DFT results

am-Ga2O3, Ga atom (bonded to 5 O; to 4 O without the defect; 3.43 Å from the defect) at interstitial H (charge -1; as a hydroxyl; nearest metals Ga at 2.5 Å, Ga at 2.6 Å, Ga at 3.1 Å, Ga at 3.1 Å and Ga at 3.2 Å)
functional: DFT-r2SCAN
remark: such values missed their lab check; a learned potential made the glass; metals trap two of the electrons; includes a lasting rearrangement of the glass
quadrupole coupling C_Q of ⁷¹Ga: -25.0 MHz
field-gradient asymmetry η: 0.33